Relaxed structures from a DFT study of interstitial O near the interface of monoclinic ZrO2(001) on amorphous SiO2

They can include metastable forms and reference structures, such as a clean host or a free molecule. Learned potentials proposed many of the starting structures, and made any amorphous part.

A periodic cell (O179Si39Zr50, charge +1, net moment 1 μB), relaxed in r2SCAN:
268
Lattice="11.5549 0 0 0.1303 11.6515 0 0 0 26.6745" pbc="T T T"
O 10.608 1.842 0.122
O 0.565 4.103 0.056
O 2.916 8.683 0.088
O 8.038 8.892 0.11
O 3.489 11.396 0.069
O 1.187 6.793 0.189
O 6.248 4.164 0.308
O 2.821 2.277 0.498
O 9.765 5.344 0.539
O 0.619 9.377 0.485
O 7.526 0.263 0.622
Zr 5.759 11.471 0.661
O 5.496 7.052 0.797
Zr 3.564 6.805 0.999
Zr 10.11 9.063 0.985
Zr 0.823 2.235 1.243
Zr 7.861 4.507 1.24
Zr 9.216 0.769 1.411
Zr 4.797 3.189 1.373
Zr 2.454 10.163 1.549
Zr 0.169 5.618 1.583
Zr 6.897 8.031 1.674
O 1.235 0.304 1.807
O 8.416 2.699 1.841
O 3.693 4.897 1.781
O 5.951 9.799 1.912
O 10.783 7.414 2.043
O 5.537 1.453 2.368
O 10.236 10.768 2.444
O 7.833 6.2 2.476
O 0.944 3.802 2.56
O 3.344 8.436 2.594
O 8.723 8.716 2.745
O 10.937 1.739 2.772
O 6.381 4.03 2.845
O 1.775 6.314 2.809
O 3.925 11.039 2.79
O 3.566 2.839 3.237
O 10.429 5.14 3.239
O 8.207 0.537 3.297
O 1.266 9.792 3.279
O 5.959 7.629 3.523
Zr 7.233 2.3 3.713
Zr 2.685 4.632 3.72
Zr 9.614 7.016 3.738
Zr 0.371 11.636 3.694
Zr 4.913 9.418 3.775
Zr 4.035 1.046 4.035
Zr 1.82 7.995 4.147
Zr 8.78 10.379 4.124
Zr 10.977 3.369 4.169
Zr 6.41 5.723 4.18
O 1.987 0.739 4.464
O 4.403 5.401 4.514
O 6.76 10.082 4.51
O 8.967 3.009 4.573
O 11.362 7.572 4.631
O 5.927 1.313 5.063
O 1.336 3.644 5.128
O 8.314 5.963 5.145
O 10.665 10.615 5.128
O 3.698 8.302 5.202
O 11.271 1.453 5.381
O 6.703 3.791 5.424
O 2.127 6.104 5.44
O 9.077 8.44 5.419
O 4.456 10.792 5.391
O 3.645 2.071 5.929
O 1.405 9.067 5.948
O 10.608 4.442 5.976
O 8.384 11.437 5.956
O 6.044 6.648 6.094
Zr 1.633 1.716 6.326
Zr 6.38 11.036 6.336
Zr 8.586 4.073 6.388
Zr 4.004 6.398 6.409
Zr 10.981 8.678 6.405
Zr 5.385 2.755 6.733
Zr 10.018 0.402 6.784
Zr 0.813 5.093 6.794
Zr 7.805 7.402 6.812
Zr 3.163 9.72 6.797
O 2.212 11.53 7.145
O 4.466 4.564 7.19
O 6.843 9.193 7.162
O 9.163 2.284 7.276
O 11.481 6.905 7.307
O 6.304 1.066 7.711
O 1.686 3.384 7.749
O 8.683 5.705 7.806
O 4.088 8.018 7.832
O 11.02 10.343 7.791
O 0.135 1.288 7.984
O 7.121 3.641 8.041
O 4.892 10.586 7.985
O 2.519 5.947 8.079
O 9.495 8.257 8.101
O 8.866 0.058 8.581
O 4.321 2.418 8.576
O 2.018 9.318 8.557
O 11.22 4.72 8.651
O 6.772 7.084 8.753
Zr 7.992 1.849 8.954
Zr 3.404 4.232 9.017
Zr 5.811 8.887 9.016
Zr 1.111 11.171 8.974
Zr 10.325 6.559 9.097
Zr 4.785 0.579 9.323
Zr 0.234 2.923 9.372
Zr 7.193 5.235 9.462
Zr 2.632 7.592 9.474
Zr 9.571 9.915 9.505
O 2.818 0.132 9.762
O 7.538 9.636 9.815
O 5.199 4.882 9.939
O 0.579 7.131 10.009
O 9.78 2.147 10.2
O 6.678 0.825 10.34
O 2.061 3.232 10.332
O 9.058 5.412 10.437
O 0.636 1.078 10.485
O 4.538 7.774 10.466
O 7.478 3.298 10.594
O 11.476 10.146 10.646
O 5.244 10.292 10.594
O 2.924 5.626 10.674
O 9.824 7.966 10.81
O 4.385 1.625 11.116
O 2.219 8.867 11.142
O 11.337 3.889 11.287
O 9.132 10.92 11.38
Zr 10.508 0.526 11.524
Zr 2.413 1.14 11.569
O 6.802 6.138 11.62
Zr 9.29 3.723 11.71
Zr 4.789 5.932 11.706
Zr 0.221 8.266 11.651
Zr 7.141 10.559 11.706
Zr 6.2 2.242 11.85
Zr 3.931 9.514 11.972
Zr 1.58 4.61 12.054
O 1.518 6.871 12.518
Zr 8.482 7.106 12.475
O 7.554 8.815 12.455
O 3.049 11.179 12.477
O 5.007 3.846 12.558
O 0.478 0.401 12.94
O 2.533 2.861 12.907
O 7.3 0.751 12.959
O 9.69 1.856 12.999
O 4.007 7.761 13.114
O 7.611 3.187 13.168
O 9.47 5.089 13.165
O 5.543 10.621 13.156
O 3.31 5.405 13.331
O 10.638 7.249 13.275
Si 3.992 3.085 13.605
Si 2.714 6.887 13.61
O 4.756 1.576 13.665
O 0.476 4.869 13.673
Si 8.255 1.824 13.786
Si 10.725 5.735 14.009
O 1.205 9.644 14.008
Si 5.008 0.04 14.3
Si 0.599 11.195 14.282
O 8.161 7.016 14.461
O 10.636 10.915 14.826
O 2.109 7.359 15.039
O 3.867 11.04 15.02
O 3.892 3.533 15.107
O 8.139 1.722 15.398
Si 1.367 8.744 15.417
O 1.341 0.213 15.47
O 6.059 0.257 15.49
O 10.556 5.551 15.604
O 8.836 9.208 15.774
O 11.106 2.535 15.929
Si 8.214 7.695 15.911
O 11.408 8.661 15.951
Si 10.281 9.845 16.028
O 0.597 3.069 16.199
Si 2.749 11.117 16.158
Si 6.824 1.386 16.347
O 6.734 7.8 16.52
O 2.272 9.592 16.462
O 5.93 2.73 16.567
Si 4.533 3.573 16.578
O 4.7 5.141 16.906
O 9.061 6.927 17.084
Si 10.34 5.944 17.161
O 3.179 0.246 17.428
O 10.381 10.58 17.449
O 3.41 2.907 17.52
O 0.112 6.701 17.698
O 4.524 7.736 17.726
O 7.159 0.736 17.784
Si 6.039 8.34 17.864
O 6.296 9.932 17.911
Si 4.153 6.175 18.035
O 10.123 4.724 18.248
O 2.571 6.017 18.215
Si 2.979 1.585 18.328
O 1.43 1.626 18.741
Si 7.05 11.093 18.764
Si 1.175 6.445 18.886
Si 10.142 10.691 19.051
O 6.612 7.756 19.275
O 8.532 10.681 19.308
O 4.934 5.727 19.375
O 10.732 0.391 19.553
O 3.991 1.519 19.559
Si 10.774 4.413 19.738
O 1.373 7.793 19.734
O 0.598 5.263 19.827
O 10.868 9.461 19.826
Si 0.33 1.463 19.921
O 11.114 2.868 20.026
O 6.03 11.382 19.988
Si 6.13 6.483 20.15
O 7.381 5.501 20.366
Si 0.723 9.029 20.521
O 1.806 10.246 20.486
Si 4.827 0.728 20.682
O 9.797 4.854 20.95
O 1.152 1.009 21.267
O 5.77 1.787 21.443
O 3.671 0.002 21.594
Si 8.333 5.013 21.58
O 5.506 6.88 21.6
Si 2.194 11.345 21.633
O 7.741 3.585 22.14
O 5.236 4.256 22.064
O 0.489 8.628 22.079
Si 6.229 3.014 22.367
Si 5.077 5.75 22.68
O 8.334 6.168 22.744
O 1.733 10.698 23.07
O 3.586 5.877 23.224
Si 0.758 9.426 23.462
O 6.051 2.433 23.88
O 6.058 5.87 23.964
Si 7.472 6.617 24.059
O 10.899 9.903 24.061
O 7.237 8.194 24.309
O 10.211 0.697 24.417
O 1.74 4.668 24.422
O 11.34 2.985 24.483
O 3.545 1.42 24.63
Si 3.248 5.164 24.646
O 1.369 8.47 24.622
O 8.388 10.467 24.563
O 10.825 5.517 24.816
Si 4.834 2.408 24.924
Si 9.908 10.852 24.884
O 4.189 3.881 24.994
Si 0.353 4.364 25.12
Si 11.197 1.609 25.272
Si 7.385 9.449 25.341
O 8.249 6.043 25.371
O 1.142 1.048 25.721
O 3.474 6.183 25.828
Si 9.797 6.239 25.831
O 6.045 10.232 25.768
Si 2.778 1.072 26.019
O 10.238 7.754 26.068
Si 1.414 8.276 26.226
O 5.284 1.82 26.387
O 10.062 10.847 26.507

A periodic cell (O179Si39Zr50, charge +2), relaxed in r2SCAN:
268
Lattice="11.5549 0 0 0.1303 11.6515 0 0 0 26.6745" pbc="T T T"
O 10.611 1.835 0.124
O 0.571 4.094 0.054
O 2.926 8.672 0.086
O 8.048 8.885 0.109
O 3.491 11.387 0.065
O 1.194 6.786 0.191
O 6.26 4.148 0.311
O 2.832 2.267 0.502
O 9.775 5.335 0.538
O 0.63 9.369 0.483
O 7.533 0.254 0.639
Zr 5.767 11.461 0.65
O 5.509 7.038 0.801
Zr 3.574 6.795 0.99
Zr 10.122 9.056 0.977
Zr 0.833 2.229 1.234
Zr 7.874 4.497 1.236
Zr 9.229 0.76 1.412
Zr 4.805 3.179 1.364
Zr 2.464 10.157 1.536
Zr 0.177 5.609 1.573
Zr 6.913 8.021 1.663
O 1.24 0.294 1.804
O 3.705 4.887 1.784
O 8.427 2.691 1.855
O 5.964 9.787 1.913
O 10.791 7.404 2.046
O 5.553 1.453 2.38
O 10.248 10.762 2.449
O 7.848 6.194 2.475
O 0.953 3.797 2.558
O 3.357 8.432 2.592
O 8.734 8.713 2.749
O 10.949 1.734 2.776
O 6.394 4.028 2.849
O 1.786 6.308 2.805
O 3.939 11.037 2.782
O 3.575 2.829 3.238
O 10.435 5.128 3.242
O 8.224 0.53 3.319
O 1.279 9.784 3.277
O 5.978 7.622 3.526
Zr 7.243 2.292 3.709
Zr 2.696 4.621 3.707
Zr 9.621 7.005 3.729
Zr 0.385 11.626 3.683
Zr 4.929 9.408 3.757
Zr 4.051 1.038 4.025
Zr 1.832 7.985 4.128
Zr 8.797 10.367 4.123
Zr 10.984 3.362 4.161
Zr 6.42 5.715 4.17
O 2 0.74 4.459
O 4.411 5.393 4.517
O 6.777 10.08 4.516
O 8.979 2.993 4.592
O 11.373 7.564 4.628
O 5.943 1.299 5.079
O 1.342 3.633 5.129
O 8.319 5.949 5.15
O 10.679 10.604 5.126
O 3.712 8.285 5.194
O 11.282 1.441 5.39
O 6.712 3.781 5.431
O 2.131 6.093 5.439
O 9.085 8.427 5.422
O 4.466 10.779 5.38
O 3.661 2.066 5.931
O 1.421 9.054 5.941
O 10.616 4.435 5.983
O 8.407 11.41 6.006
O 6.048 6.639 6.097
Zr 1.651 1.718 6.308
Zr 6.391 11.03 6.327
Zr 8.598 4.063 6.386
Zr 4.01 6.388 6.397
Zr 10.998 8.673 6.381
Zr 5.4 2.748 6.732
Zr 10.047 0.394 6.782
Zr 0.82 5.091 6.782
Zr 7.802 7.391 6.8
Zr 3.186 9.705 6.763
O 2.231 11.515 7.122
O 4.471 4.555 7.193
O 6.844 9.186 7.169
O 9.185 2.275 7.312
O 11.477 6.901 7.311
O 6.345 1.055 7.733
O 1.69 3.386 7.75
O 8.682 5.704 7.814
O 4.095 8.015 7.829
O 11.028 10.332 7.777
O 0.171 1.271 7.991
O 4.897 10.592 7.979
O 7.133 3.634 8.051
O 2.523 5.951 8.078
O 9.482 8.246 8.103
O 2.039 9.319 8.541
O 4.338 2.413 8.578
O 8.991 0.069 8.685
O 11.224 4.717 8.661
O 6.77 7.089 8.763
Zr 1.172 11.155 8.937
Zr 7.999 1.857 8.969
Zr 3.41 4.229 9.008
Zr 5.794 8.882 9.007
Zr 10.331 6.546 9.089
Zr 4.809 0.577 9.32
Zr 0.242 2.919 9.366
Zr 7.192 5.241 9.462
Zr 2.627 7.586 9.469
Zr 9.529 9.849 9.468
O 2.819 0.151 9.743
O 7.531 9.648 9.818
O 5.199 4.888 9.942
O 0.572 7.154 10.014
O 9.776 2.155 10.255
O 2.059 3.213 10.327
O 6.686 0.833 10.35
O 9.058 5.432 10.448
O 0.596 1.05 10.478
O 4.504 7.786 10.467
O 11.392 10.247 10.496
O 7.485 3.306 10.595
O 5.24 10.297 10.59
O 2.914 5.62 10.662
O 9.831 8.012 10.8
O 4.385 1.624 11.113
O 2.175 8.937 11.122
O 11.339 3.886 11.294
O 9.14 10.943 11.393
Zr 2.408 1.173 11.547
Zr 10.475 0.58 11.561
O 6.795 6.152 11.63
Zr 0.22 8.298 11.647
Zr 9.285 3.759 11.724
Zr 4.781 5.94 11.706
Zr 7.137 10.58 11.72
Zr 6.194 2.258 11.858
Zr 3.91 9.548 11.97
Zr 1.578 4.62 12.051
O 1.511 6.901 12.484
Zr 8.469 7.124 12.5
O 7.554 8.839 12.459
O 3.011 11.213 12.463
O 4.996 3.857 12.561
O 0.411 0.389 12.94
O 2.529 2.871 12.904
O 7.293 0.77 12.965
O 9.684 1.86 13.029
O 3.98 7.801 13.106
O 5.522 10.648 13.141
O 7.615 3.204 13.169
O 9.476 5.11 13.178
O 3.3 5.436 13.315
O 10.639 7.27 13.254
Si 3.985 3.093 13.615
Si 2.695 6.914 13.597
O 4.754 1.591 13.668
O 0.487 4.904 13.667
Si 8.239 1.84 13.809
Si 10.734 5.764 14.016
O 1.161 9.65 13.995
Si 4.995 0.052 14.306
Si 0.555 11.195 14.297
O 8.155 7.032 14.466
O 10.598 10.924 14.847
O 2.072 7.366 15.02
O 3.843 11.05 14.999
O 3.874 3.555 15.108
O 8.117 1.736 15.414
Si 1.336 8.75 15.412
O 1.321 0.222 15.456
O 6.05 0.256 15.491
O 10.569 5.582 15.605
O 11.137 2.582 15.762
O 8.809 9.213 15.794
Si 8.196 7.698 15.93
O 11.38 8.666 15.948
Si 10.252 9.85 16.052
Si 2.73 11.126 16.147
O 0.584 3.077 16.219
Si 6.802 1.386 16.364
O 2.251 9.6 16.441
O 6.712 7.79 16.524
O 5.899 2.725 16.569
Si 4.508 3.579 16.589
O 4.689 5.143 16.917
O 9.047 6.921 17.087
Si 10.338 5.953 17.171
O 3.169 0.253 17.41
O 3.381 2.91 17.519
O 10.37 10.581 17.468
O 0.099 6.722 17.71
O 4.507 7.74 17.732
O 7.141 0.734 17.794
Si 6.022 8.34 17.872
O 6.288 9.93 17.908
Si 4.139 6.18 18.046
O 10.127 4.722 18.24
O 2.556 6.019 18.21
Si 2.962 1.582 18.328
O 1.414 1.604 18.741
Si 7.036 11.087 18.774
Si 1.167 6.452 18.894
Si 10.128 10.689 19.073
O 6.601 7.756 19.278
O 8.517 10.677 19.318
O 4.918 5.734 19.386
O 3.983 1.51 19.55
O 10.714 0.39 19.574
Si 10.772 4.413 19.736
O 1.375 7.799 19.739
O 0.592 5.268 19.829
O 10.858 9.456 19.838
Si 0.318 1.46 19.93
O 11.112 2.869 20.022
O 6.012 11.37 19.994
Si 6.123 6.484 20.156
O 7.373 5.499 20.365
Si 0.717 9.03 20.527
O 1.794 10.253 20.492
Si 4.815 0.726 20.682
O 9.792 4.856 20.942
O 1.142 1.015 21.277
O 5.761 1.786 21.434
O 3.659 0.009 21.6
Si 8.329 5.007 21.574
O 5.51 6.88 21.61
Si 2.184 11.35 21.639
O 7.742 3.576 22.132
O 5.239 4.253 22.069
O 0.488 8.624 22.085
Si 6.231 3.007 22.36
Si 5.081 5.746 22.684
O 8.334 6.155 22.746
O 1.727 10.7 23.078
O 3.589 5.867 23.229
Si 0.761 9.421 23.465
O 6.058 2.422 23.874
O 6.058 5.865 23.973
Si 7.475 6.605 24.058
O 10.904 9.888 24.077
O 7.246 8.184 24.31
O 10.217 0.688 24.418
O 1.75 4.646 24.424
O 11.335 2.981 24.483
O 3.552 1.411 24.628
Si 3.256 5.147 24.645
O 1.378 8.461 24.621
O 8.391 10.466 24.568
O 10.837 5.515 24.816
Si 4.844 2.396 24.919
Si 9.912 10.846 24.886
O 4.199 3.869 25.008
Si 0.358 4.356 25.115
Si 11.198 1.605 25.271
Si 7.394 9.439 25.336
O 8.254 6.035 25.375
O 1.146 1.054 25.728
O 3.478 6.166 25.831
Si 9.803 6.23 25.827
O 6.053 10.219 25.772
Si 2.784 1.066 26.015
O 10.246 7.744 26.075
Si 1.424 8.267 26.221
O 5.293 1.804 26.386
O 10.066 10.844 26.513

A periodic cell (O179Si39Zr50, net moment 2 μB), relaxed in r2SCAN:
268
Lattice="11.5549 0 0 0.1303 11.6515 0 0 0 26.6745" pbc="T T T"
O 10.609 1.864 0.123
O 0.557 4.13 0.069
O 2.918 8.711 0.11
O 8.034 8.908 0.11
O 3.49 11.422 0.068
O 1.193 6.813 0.215
O 6.252 4.194 0.303
O 2.821 2.303 0.506
O 9.76 5.374 0.543
O 0.618 9.402 0.509
O 7.528 0.263 0.665
Zr 5.754 11.493 0.683
O 5.494 7.056 0.83
Zr 3.557 6.829 1.028
Zr 10.104 9.095 0.998
Zr 7.857 4.535 1.246
Zr 0.823 2.27 1.251
Zr 9.221 0.802 1.429
Zr 4.807 3.221 1.387
Zr 0.168 5.648 1.605
Zr 2.461 10.199 1.563
Zr 6.899 8.05 1.687
O 1.229 0.335 1.795
O 8.407 2.723 1.826
O 3.683 4.913 1.771
O 5.941 9.812 1.901
O 10.771 7.441 2.039
O 5.549 1.481 2.382
O 10.236 10.797 2.438
O 7.844 6.225 2.49
O 0.951 3.831 2.569
O 3.351 8.466 2.604
O 8.72 8.751 2.748
O 10.936 1.781 2.771
O 6.377 4.066 2.839
O 1.788 6.349 2.809
O 3.941 11.081 2.781
O 8.248 0.594 3.348
O 3.596 2.883 3.255
O 10.463 5.194 3.277
O 1.286 9.839 3.292
O 5.986 7.673 3.545
Zr 0.246 0.026 3.693
Zr 7.241 2.348 3.73
Zr 2.696 4.667 3.733
Zr 9.612 7.056 3.757
Zr 4.922 9.453 3.784
Zr 4.052 1.081 4.051
Zr 8.771 10.403 4.135
Zr 10.984 3.404 4.19
Zr 6.42 5.751 4.197
Zr 1.832 8.03 4.159
O 1.993 0.807 4.435
O 8.968 3.124 4.52
O 4.405 5.465 4.495
O 6.749 10.153 4.49
O 11.367 7.63 4.612
O 5.953 1.347 5.084
O 1.355 3.699 5.132
O 10.671 10.662 5.1
O 8.327 6.001 5.164
O 3.713 8.347 5.203
O 11.277 1.497 5.367
O 6.697 3.833 5.413
O 2.136 6.163 5.439
O 9.075 8.476 5.42
O 4.451 10.839 5.386
O 3.663 2.088 5.942
O 1.415 9.093 5.954
O 8.392 11.346 6.021
O 10.626 4.41 6.057
O 6.051 6.661 6.105
Zr 1.648 1.772 6.316
Zr 8.58 4.093 6.413
Zr 4.01 6.444 6.424
Zr 10.981 8.74 6.395
Zr 6.37 11.077 6.361
Zr 10.014 0.445 6.759
Zr 5.412 2.79 6.763
Zr 0.83 5.172 6.811
Zr 7.803 7.431 6.835
Zr 3.172 9.767 6.795
O 8.961 2.193 7.081
O 6.798 9.213 7.139
O 2.191 11.568 7.09
O 4.44 4.592 7.161
O 11.465 6.978 7.286
O 6.309 1.081 7.743
O 1.705 3.43 7.741
O 11.02 10.384 7.742
O 8.698 5.732 7.833
O 4.075 8.066 7.826
O 0.138 1.352 7.966
O 7.099 3.691 8.027
O 4.866 10.639 7.993
O 2.529 6.014 8.078
O 9.473 8.293 8.113
O 4.348 2.485 8.593
O 2.055 9.413 8.578
O 9.028 0.147 8.673
O 11.431 4.91 8.723
O 6.757 7.138 8.744
Zr 1.122 11.245 8.947
Zr 8.038 1.908 9.017
Zr 3.404 4.29 9.023
Zr 5.76 8.924 9.012
Zr 10.366 6.635 9.14
Zr 0.268 2.996 9.342
Zr 4.788 0.645 9.361
O 9.705 3.143 9.414
Zr 7.186 5.279 9.455
Zr 2.575 7.654 9.512
Zr 9.518 9.922 9.482
O 2.752 0.297 9.71
O 7.505 9.672 9.773
O 5.161 5.011 9.886
O 0.574 7.25 10.041
O 2.102 3.252 10.349
O 6.683 0.858 10.351
O 11.424 10.277 10.385
O 0.464 1.136 10.525
O 9.031 5.597 10.503
O 4.49 7.84 10.468
O 7.337 3.441 10.594
O 5.228 10.332 10.597
O 2.881 5.681 10.687
O 9.289 1.764 10.897
O 9.853 8.065 10.852
O 4.405 1.662 11.144
O 2.173 8.942 11.2
O 11.362 3.845 11.316
O 9.103 10.863 11.343
Zr 2.359 1.221 11.579
Zr 9.296 3.784 11.569
O 6.774 6.178 11.612
Zr 4.788 5.971 11.706
Zr 7.144 10.555 11.718
Zr 10.58 0.346 11.825
Zr 0.206 8.363 11.807
Zr 6.263 2.232 11.884
Zr 3.946 9.527 11.999
Zr 1.595 4.629 12.07
Zr 8.493 7.096 12.446
O 7.512 8.786 12.428
O 3.136 11.242 12.356
O 5.106 3.889 12.591
O 1.519 6.928 12.623
O 2.598 2.91 12.9
O 11.197 10.161 12.897
O 0.768 0.532 13.042
O 7.276 0.678 13.027
O 7.87 3.041 13.088
O 9.486 5.063 13.134
O 4.06 7.727 13.097
O 5.529 10.601 13.203
O 3.326 5.393 13.318
O 10.625 7.217 13.315
O 9.828 1.354 13.443
Si 4.053 3.131 13.603
O 4.847 1.634 13.68
O 0.496 4.86 13.687
Si 2.77 6.881 13.652
Si 8.324 1.672 13.861
Si 10.717 5.685 14.01
O 1.615 9.562 14.145
Si 0.678 10.99 14.164
Si 5.022 0.078 14.303
O 8.107 6.938 14.438
O 10.763 10.762 14.981
O 3.808 11.214 14.983
O 3.893 3.544 15.117
O 2.351 7.285 15.167
O 1.246 0.064 15.52
O 8.047 1.761 15.462
Si 1.665 8.704 15.549
O 6.024 0.234 15.551
O 10.557 5.463 15.61
O 9.057 8.949 15.831
Si 8.213 7.551 15.908
O 0.136 8.571 16.049
Si 10.463 9.633 16.137
Si 2.743 11.159 16.174
Si 6.761 1.389 16.399
O 6.751 7.848 16.505
Si 4.48 3.593 16.606
O 2.521 9.592 16.598
O 5.848 2.715 16.659
O 4.669 5.163 16.922
O 8.913 6.651 17.09
Si 10.271 5.781 17.169
O 3.159 0.339 17.426
O 3.326 2.992 17.559
O 10.439 10.377 17.553
O 4.521 7.744 17.712
O 7.129 0.746 17.835
O 11.518 6.625 17.771
Si 6.035 8.344 17.851
O 6.276 9.936 17.939
Si 4.101 6.202 18.032
O 10.121 4.542 18.245
O 2.508 6.073 18.184
Si 2.938 1.644 18.349
O 1.393 1.669 18.785
Si 7.027 11.095 18.791
Si 1.098 6.396 18.894
Si 10.123 10.63 19.117
O 6.598 7.738 19.26
O 8.509 10.671 19.331
O 4.852 5.76 19.396
O 10.723 0.35 19.546
O 3.963 1.556 19.576
Si 10.754 4.334 19.757
O 0.597 5.162 19.817
O 1.268 7.733 19.765
Si 0.3 1.425 19.955
O 10.8 9.44 19.989
O 6.005 11.391 20.014
O 11.056 2.805 20.148
Si 6.087 6.485 20.143
O 7.327 5.483 20.355
O 1.787 10.176 20.519
Si 0.684 8.975 20.587
Si 4.797 0.743 20.685
O 9.764 4.869 20.923
O 1.125 0.947 21.286
O 5.731 1.798 21.466
Si 8.302 5.021 21.562
O 5.495 6.896 21.604
Si 2.183 11.297 21.642
O 3.78 11.636 21.583
O 7.724 3.592 22.134
O 5.221 4.276 22.081
O 0.505 8.566 22.146
Si 6.211 3.028 22.376
Si 5.069 5.773 22.691
O 8.312 6.185 22.718
O 1.747 10.668 23.092
O 3.581 5.905 23.242
Si 0.762 9.411 23.5
O 6.053 2.459 23.894
O 6.058 5.9 23.969
Si 7.475 6.645 24.048
O 10.904 9.917 24.071
O 7.239 8.223 24.303
O 10.221 0.715 24.415
O 1.747 4.684 24.443
O 11.337 3.013 24.492
O 3.55 1.454 24.64
O 8.393 10.49 24.565
Si 3.251 5.196 24.67
O 1.37 8.468 24.662
O 10.835 5.548 24.824
Si 4.838 2.439 24.943
Si 9.913 10.873 24.89
O 4.197 3.914 25.009
Si 0.353 4.389 25.134
Si 11.199 1.632 25.277
Si 7.386 9.475 25.345
O 8.263 6.072 25.351
O 1.146 1.074 25.713
O 3.476 6.222 25.842
Si 9.803 6.271 25.836
O 6.051 10.266 25.77
Si 2.778 1.101 26.026
O 10.243 7.785 26.07
Si 1.416 8.297 26.263
O 5.291 1.845 26.401
O 10.065 10.873 26.509
